[r2SCAN] ZnAg2F5 (#63), (001) surface, thickness t = 15.9 Å: work function Φ = 7.02 eV
[HSE06] Sn2Si4C3Ge3 (Pm), neutral Ge vacancy (site 2 of 3), 24-atom cell, from the pure elements (remark: doubtful: it includes the strain energy of another functional's geometry): formation enthalpy = 0.14 eV